Q: What does DD-RSH-CAM give for the point defect Niᵢ in zinc blende GaP (space group No. 216)?
A: The minimum Ni–P interatomic distance in charge state +2 is 2.38 Å, the minimum Ni–P interatomic distance in charge state +1 is 2.37 Å and the minimum Ni–P interatomic distance in charge state 0 is 2.25 Å.